Simulation summary

r²SCAN + SOC run on Hf7SiO16 (P-1) finished: SOC-induced valence-band spin splitting = 0.00 meV, valence-band spin-splitting strength αv = 0.00 eV Å, conduction-band spin splitting Δc = 0.00 meV, conduction-band spin-splitting coefficient α = 0.00 eV Å
r²SCAN + SOC run on C11H12Cl2N2S2 (Fdd2) finished: SOC-induced valence-band spin splitting = 1 meV, conduction-band spin splitting Δc = 2 meV
r²SCAN + SOC run on magnesium gallium oxide (P4122) finished: SOC-induced valence-band spin splitting = 0.00 meV, conduction-band spin splitting Δc = 0.00 meV
r²SCAN + SOC run on Ba2SrF6 (Immm) finished: SOC-induced valence-band spin splitting = 0.00 meV, valence-band spin-splitting strength αv = 0.00 eV Å, conduction-band spin splitting Δc = 0.00 meV, conduction-band spin-splitting coefficient α = 0.00 eV Å
r²SCAN + SOC run on AlRhSe3 (Pnma) finished: SOC-induced valence-band spin splitting = 0.00 meV, valence-band spin-splitting strength αv = 0.00 eV Å, conduction-band spin splitting Δc = 0.00 meV, conduction-band spin-splitting coefficient α = 0.00 eV Å
r²SCAN + SOC run on Ba4OBr6 (P63mc) finished: SOC-induced valence-band spin splitting = 0.00 meV, conduction-band spin splitting Δc = 0.00 meV
r²SCAN + SOC run on NbNiGa (F-43m) finished: SOC-induced valence-band spin splitting = 0.00 meV, conduction-band spin splitting Δc = 0.00 meV
r²SCAN + SOC run on SrZr(AsO4)2 (C2/m) finished: SOC-induced valence-band spin splitting = 0.00 meV, valence-band spin-splitting strength αv = 0.00 eV Å, conduction-band spin splitting Δc = 0.00 meV, conduction-band spin-splitting coefficient α = 0.00 eV Å